First-principles data

[DFT-r2SCAN] CoPd2Ni (P2/m): magnetic moment = 0.85 μ_B/atom